{"formula": "SiH2F2* on Si-terminated Mo5Si3(110)", "xc": "optB88-vdW//rev-vdW-DF2", "remark": "the same calculation in rev-vdW-DF2 missed its lab check", "adsorption energy (negative if bound) [eV]": -1.09, "formation energy (against HF(g), SiH4(g) and H2(g)) [eV]": -3.68}
{"formula": "Co(CO)4 adsorbed on Al/Co-terminated CoAl(110) precovered with 2.2 CH3CH(CH2)CH3 per nm²", "case": "0.91 nm² cell", "xc": "RPBE//rev-vdW-DF2", "remark": "the same calculation in rev-vdW-DF2 missed its lab check on clean surfaces; it may split as it lands", "adsorption energy (negative if bound) [eV]": -2.08}
{"formula": "MoO2Br2 adsorbed on Mo(321) precovered with 6.3 Br per nm²", "case": "1.11 nm² cell", "xc": "r²SCAN+rVV10//rev-vdW-DF2", "remark": "the same calculation in rev-vdW-DF2 missed its lab check on clean surfaces; the layer rearranges into a higher form than its reference, and a lower one may exist", "adsorption energy (negative if bound) [eV]": -4.15}
{"formula": "clean InP(110) with adsorbed MoF6", "case": "molecularly adsorbed at 0.68 per nm²", "xc": "RPBE-D3//r²SCAN+rVV10", "remark": "the same calculation in r2SCAN+rVV10 missed its lab check", "adsorption energy (negative if bound) [eV]": -0.68}